Calculated properties

Compound; System; Functional; Remark; ¹⁷⁷Hf Fermi contact hyperfine interaction [MHz]; Dipolar ¹⁷⁷Hf hyperfine coupling constant T (A∥ = a_iso + 2T) [MHz]
ferroelectric orthorhombic HfO2; Ta at the Hf position, charge 0, spin 1/2, about C1 symmetry, nucleus: Hf with 7 O at 2.04 to 2.25 Å, 3.52 Å from the atom with the most spin; PBEsol on HSE06 geometries; "hardly checked against measurements for such a metal; the electron may be partly the host's own; the isotropic part lacks core polarization"; 10.9; -0.32